First-principles data

a-HfO2 between two Ti3AlC(001) contacts, O atom (bonded to 4 Hf at 2.02 to 2.56 Å; 3.6 Å from the defect's centre; 3.3 Å into the amorphous HfO2 from the electrode's outer plane) at an O vacancy (3.8 Å into the amorphous HfO2 from the electrode's outer plane) in a stack by PBEsol ΔSCF on r²SCAN geometries (remark: atoms' shifts narrowly missed their lab check; one small model of the interface; the stack's own moments are left out; the shift's zero is unsure by a few tenths of an eV) -> O 1s binding energy shift with respect to the average in defect-free amorphous HfO2 at 3–5.5 Å from the metal -0.08 eV, initial-state part of the O 1s XPS chemical shift, measured from the mean line position 3–5.5 Å away from the metal in amorphous HfO2 with the defect absent 0.22 eV, final-state component of the O 1s CLS vs. the mean line in defect-free a-HfO2 at 3–5.5 Å from the metal -0.30 eV
amorphous indium-gallium oxide (1:2 In:Ga), O atom (neighbours Ga at 1.83 Å (which has 4 O), Ga at 1.93 Å (4 O), Ga at 1.94 Å (5 O)), quenched structure 6, no defects by r²SCAN ΔSCF (remark: not checked against measurements; a learned potential made the glass) -> O 1s core-level binding energy shift relative to the O average in the defect-free film 0.65 eV
m-HfO2(001)/a-SiO2 heterostructure, O atom (bonded to 2 Hf at 1.91 to 1.95 Å with an angle of 141°; 5.1 Å from the defect's centre; 1.0 Å into the monoclinic HfO2 from the interface) at interstitial H (charge -1; 4.2 Å into the monoclinic HfO2 from the interface) in a stack by r²SCAN ΔSCF on HSE06 geometries (remark: atoms' shifts narrowly missed their lab check; one small model of the interface) -> O 1s core-level shift relative to the same atom in the defect-free structure -0.27 eV
SiO2 on a 4H-SiC(11-20) substrate, O atom (bonded to 2 Si at 1.58 to 1.59 Å with an angle of 161°; 4.7 Å from the defect's centre; 4.9 Å into the amorphous SiO2 from the interface) at an O vacancy (charge 0; 2.0 Å into the amorphous SiO2 from the interface) in a stack by HSE06 ΔSCF (remark: atoms' shifts narrowly missed their lab check; one small model of the interface) -> O 1s core-level shift relative to the same atom in the defect-free structure 0.02 eV
SiO2/Si(111) (model 2), O atom (bonded to 3 Si at 1.75 to 1.89 Å; 1.8 Å from the defect's centre; 1.4 Å into the amorphous SiO2 from the interface) at a Si dangling bond (backed by three O) (charge +1; 1.0 Å into the amorphous SiO2 from the interface) in a stack by r²SCAN ΔSCF on HSE06 geometries (remark: atoms' shifts narrowly missed their lab check; one small model of the interface) -> O 1s binding energy shift relative to the average inside the defect-free amorphous SiO2 1.64 eV
β-Si3N4 (0001) with surface densities of 6.0 nm⁻² for NH2 and 6.0 nm⁻² for NH, O atom (in C4FeO4; bonded to C; one of 4 alike) of the adsorbed product of the step Fe(CO)5 → Fe(CO)4* + CO, adsorbed at an areal density of 0.67/nm² by HSE06 ΔSCF on r²SCAN+rVV10 geometries (remark: not checked against measurements; the product may have lower forms; less sure, as electrons probably drifted into a level that the hole pulls down) -> O 1s core-electron binding-energy shift relative to molecular Fe(CO)5 in the gas phase, O bound to C, mean over 5 atoms -2.92 eV
amorphous form of InGaZnO4, O atom (neighbours Zn at 1.91 Å (which has 4 O), Ga at 1.93 Å (5 O), In at 2.06 Å (5 O); 3.18 Å from the defect) at an O vacancy with one H 2.3 Å away (charge -1; as H on metal; the missing O was bonded to 3 In and 1 Ga; the metals nearest to the vacant site are In at 1.9 Å, In at 1.9 Å, Ga at 2.1 Å, In at 2.6 Å and Ga at 3.6 Å) by r²SCAN ΔSCF (remark: not checked against measurements; a learned potential made the glass; it may ionize in a larger cell; metals trap two of the electrons, and in HSE06 such forms are almost never as stable as charge +1; without the cell's charged background, about 0.2 eV higher per unit of positive charge) -> O 1s core-level binding energy shift relative to the O average in the defect-free film -0.45 eV
amorphous SiO2 between Ru(0001) electrodes with 1.1 more O per nm², O atom (bonded to 1 Nb at 1.98 Å and 3 Ru at 2.14 to 2.20 Å; bonded to the added Nb; 1.5 Å outside the electrode's outer plane) at Nb on Si's site (2.5 Å into the amorphous SiO2 from the electrode's outer plane) in a stack by LAK ΔSCF on r²SCAN geometries (remark: atoms' shifts narrowly missed their lab check; one small model of the interface; the shift's zero is unsure by a few tenths of an eV) -> O 1s binding energy shift with respect to the average in defect-free amorphous SiO2 at 3–5.5 Å from the metal -2.09 eV
amorphous gallium-zinc oxide (5:1 Ga:Zn), O atom (of a hydroxyl; neighbours Ga at 1.86 Å (which has 4 O), Ga at 1.89 Å (4 O); H at 1.001 Å; 1.0 Å from the defect) at an O vacancy holding two H (charge +2; as one H on metal and a hydroxyl; the missing O was bonded to 3 Ga; nearest metals Ga at 1.6 Å, Ga at 2.6 Å, Ga at 3.0 Å, Ga at 3.3 Å and Ga at 3.3 Å) by LAK ΔSCF on r²SCAN geometries (remark: a learned potential made the glass; without the cell's charged background, about 0.2 eV higher per unit of positive charge) -> O 1s core-level binding energy shift relative to the O average in the defect-free film 1.76 eV
bixbyite In2O3 (Ia-3), titanium–silicon complex (Ti_In–Si_In), charge +2, on the In site with 6 O at 2.13 to 2.23 Å, atom: O with 1 Si at 1.69 Å and 2 In at 2.33 to 2.47 Å, 1.7 Å from the defect by PBEsol ΔSCF on r²SCAN geometries (remark: such values missed their lab check) -> change in oxygen 1s binding energy from its perfect-crystal value 1.04 eV
low-cristobalite SiO2 (101) facet terminated by single silanols at 4.9/nm², O atom (in Cl2HOV; bonded to H and V; donating an H bond to O) of the adsorbed product of the step O-VCl3* + H2O → O-VCl2(OH)* + HCl (earlier: VCl4 binds at O-H and loses Cl as HCl), adsorbed at an areal density of 0.61/nm² by HSE06 ΔSCF on r²SCAN+rVV10 geometries (remark: not checked against measurements; the product may have lower forms) -> O 1s binding energy shift relative to O bonded to 2 H in gas-phase H2O -2.39 eV
amorphous SiO2 capped with amorphous Al2O3, O atom (bonded to 3 Al at 1.77 to 1.82 Å; 2.2 Å from the defect's centre; 2.8 Å into the amorphous Al2O3 from the interface) at an O vacancy (charge 0; 2.6 Å into the amorphous Al2O3 from the interface) in a stack by PBEsol ΔSCF on HSE06 geometries (remark: atoms' shifts narrowly missed their lab check; one small model of the interface) -> O 1s core-level shift relative to the same atom in the defect-free structure 0.02 eV, initial-state O 1s binding energy shift relative to the same atom in the defect-free structure 0.24 eV, final-state (screening) contribution to the O 1s binding energy shift relative to the same atom in the defect-free structure -0.22 eV